Computed values

Compound	Symmetry	Theory	Energy position of the first unoccupied 4f state from r²SCAN+U [eV]	Energy position of the topmost occupied 4f state from r²SCAN+U [eV]
SrCaEuO3 (strontium calcium europium oxide)	C2/c	r2SCAN+U, with Eu²⁺ and U = 5 eV	12.8	2.3